Ga₀.₄₁Sn₀.₃₈Zn₀.₂₁O₁.₅₉ glass
functional: r²SCAN with HSE06's shift
remark: a learned potential made the glass
optical constant n at 633 nm: 1.998